First-principles data

Crystal & Case & Functional & Remark & Result \\
\hline
HCO* on dmbd-precovered Ru(10-15) (1.2 dmbd/nm²) & 1.69 nm² cell, dmbd: 2,3-dimethylbutadiene & rev-vdW-DF2 & - & nearest surface Ru distance from adsorbate C 2.08 Å; nearest surface Ru distance from adsorbate H 1.88 Å; nearest surface Ru distance from adsorbate O 2.16 Å; C–H bond length in the adsorbate 1.21 Å; C–O bond length in the adsorbate 1.37 Å \\
CH3CHCH adsorbed on the Al/Ru-terminated RuAl(110) surface & - & rev-vdW-DF2 & some starts fell apart, so it may be short-lived & nearest surface Ru distance from adsorbate C 2.08 Å; nearest surface Al distance from adsorbate C 2.22 Å; longest C-H bond length in the adsorbate 1.12 Å; max. C-C bond length (adsorbate) 1.51 Å \\